* bare molybdenum(110), reaction [C4H9S]* + GaCl3 → Cl* + [C4H9S]GaCl2* at a full inhibitor layer of butanethiol (bound by BuSH → C4H9S* + ½ H2; 5.9 per nm²), less one molecule per cell,, 1.54 nm² cell: r2SCAN+rVV10 (remark: not checked against measurements; other bonds change too) ΔE_rxn (separated reactants → adsorbed products) -2.89 eV, reaction energy to the fully separated products, referenced to the separated reactants 0.50 eV
* bare ruthenium(0001), reaction IMe → C5H7N2* + H* (by C-H scission; IMe = 1,3-dimethylimidazol-2-ylidene), 1.01 nm² cell: rev-vdW-DF2//r2SCAN+rVV10 (remark: not checked against measurements) energy of the adsorbed products relative to the separated reactants, with surface annealing -2.96 eV
* the reaction CHCHCHCHC* → CHCHCHC* + CH* on Rh(111): RPBE//rev-vdW-DF2 (remark: not checked against measurements) reaction energy at infinite separation of the adsorbed species 0.12 eV
* dissociation of adsorbed Ni(CH₂CHCH₂) into adsorbed Ni(CH₂CHCH) and H on the Al/Ni-terminated NiAl(110) surface: r2SCAN+rVV10//rev-vdW-DF2 (remark: this method puts whole depositions too far uphill) reaction energy at infinite separation of the adsorbed species 0.41 eV
* loss of one H atom from adsorbed C₂H₅ to the surface, forming C₂H₄* and H*, on Si-terminated MoSi₂(112) in the tetragonal phase: optB88-vdW//rev-vdW-DF2 (remark: not checked against measurements) reaction energy at infinite separation of the adsorbed species 0.31 eV
* glassy SiO₂, reaction Si-O + HCl → Si-Cl + H-O of one molecule with one Si-O bond, at one 1.61 Å bond picked as typical, with the attacked Si bonded to 4 O, and the leaving O to 2 Si at an angle of 158° to the bond: PBE0-D3(BJ) on r2SCAN+rVV10 geometries (remark: the same calculation in r2SCAN+rVV10 missed its lab check on reaction energies; a learned potential made the glass) reaction energy relative to the gas-phase molecule and the pristine glass (negative = exothermic) 1.03 eV
* CHNH_ads → CNH_ads + H_ads on aluminum-terminated theta-phase CuAl₂(001): RPBE//rev-vdW-DF2 (remark: not checked against measurements) reaction energy at infinite separation of the adsorbed species 1.03 eV
* *BH₂N(C(CH₃)(NCH₃))(CH₃) → *Me-amd + *BH₂ over Cu(111), Me-amd: N,N'-dimethylacetamidinate: RPBE//rev-vdW-DF2 (remark: not checked against measurements) reaction energy at infinite separation of the adsorbed species 0.93 eV
* amorphous Si₂₈B₆P₄O₇₅ (BPSG, 3 B : 2 P : 14 Si), reaction B-O + HCl → B-Cl + H-O of one molecule with one B-O bond, at one 1.35 Å bond picked as typical, with the attacked B bonded to 3 O, and the leaving O to 1 B and 1 Si at an angle of 142° to the bond: rev-vdW-DF2 on r2SCAN+rVV10 geometries (remark: the same calculation in r2SCAN+rVV10 missed its lab check on reaction energies; the glass is a bond-switching model) reaction energy relative to the gas-phase molecule and the pristine glass (negative = exothermic) 0.50 eV
* otherwise unpassivated Si(001)-(2×1), reaction Ge2H5* → GeH2* + GeH3* (decomposition of an adsorbed fragment; the group's GeH3 moves to a surface Si atom that is bonded to its site, and its Ge atom bonds to a surface Si atom that is bonded to its site) at neighbouring atoms of two dimers in one row (Si-Ge2H5 and Si-H), 2.36 nm² cell: RPBE//r2SCAN+rVV10 (remark: not checked against measurements; a state with two lone dangling bonds may have a lower, spin-polarized form) reaction energy (ΔE_rxn) 0.17 eV
* decomposition of surface-bound C₂H₅ to surface-bound CH₃CH and hydrogen adatom on Ir(111): optB88-vdW//rev-vdW-DF2 (remark: not checked against measurements) reaction energy at infinite separation of the adsorbed species -0.07 eV
* the reaction SiCl3CH3* → CH3* + SiCl3* on Si-terminated NbSi2(10-12): r2SCAN+rVV10//rev-vdW-DF2 (remark: not checked against measurements) reaction energy at infinite separation of the adsorbed species -0.55 eV
* Si₃N₄ (amorphous, 4.3 F and 4.3 NH per nm² of surface), reaction N-H* + HfCl4 → N-HfCl3* + HCl, 1.16 nm² cell: optB88-vdW//r2SCAN+rVV10 (remark: not checked against measurements; its edge-sharing tetrahedra may be unusually reactive; one patch of a glass that a learned potential made; the slab has a lower form) ΔE_rxn (separated reactants → adsorbed products) -0.11 eV, reaction energy to the fully separated products, referenced to the separated reactants 0.25 eV, product desorption energy 0.36 eV
* hydroxylated anatase TiO₂(001), with 4.7 terminal OH per nm², etch step *Ti + *OH + HF(g) + NH3(g) → *Ti-F + H2O(g) + NH3(g) (HF turning OH into H2O, with NH3 as the proton's relay), 1.28 nm² cell: RPBE//r2SCAN+rVV10 (remark: not checked against measurements; the product is barely a minimum) reaction energy from the separated reactants to the adsorbed products, before desorption -0.62 eV, ΔE_des for both gaseous products 0.09 eV
* *TiF₃ → *TiF₂ + *F on C54-TiSi₂(111) (Si-terminated): RPBE//rev-vdW-DF2 (remark: this method puts whole depositions too far uphill) reaction energy at infinite separation of the adsorbed species 0.28 eV
* dissociation of adsorbed MoO₂(NH₂)Br₂ into adsorbed MoO₂(NH)Br₂ and H on Mo/N-terminated β-Mo₂N(001): optB88-vdW//rev-vdW-DF2 (remark: this method puts whole depositions too far uphill) reaction energy at infinite separation of the adsorbed species 0.48 eV
* wz-CoO(0001) with 5.7 bridging OH nm⁻², as a model of the native oxide on cobalt, reaction aniline → NHPh* + H* (by N-H scission), 1.40 nm² cell: rev-vdW-DF2//r2SCAN+rVV10 (remark: not checked against measurements; this method nearly closes the oxide's gap) ΔE_rxn (separated reactants → adsorbed products) -0.93 eV